First-principles data

When Ge diffusion along the Σ11 (113)[1-10] symmetric tilt grain boundary in fcc Rh is calculated with GGA-PBEsol (remark: the same calculation in r2SCAN missed its lab check), the activation energy including any defect formation (along [1-10]) is 2.63 eV, the activation energy including any defect formation (along [33-2]) is 3.25 eV, the activation energy in the easiest direction minus the bulk's is -0.81 eV and the activation energy in the easiest direction minus the bulk's, plus the segregation energy is -1.13 eV. We ran r2SCAN meta-GGA on Si diffusion along the [1-210] symmetric tilt boundary with a (10-12) boundary plane in hcp Ru (remark: this method missed its lab check) and found that its activation energy including any defect formation (along [1-210]) is 3.42 eV and its activation energy including any defect formation (along [10-1-1]) is 4.00 eV.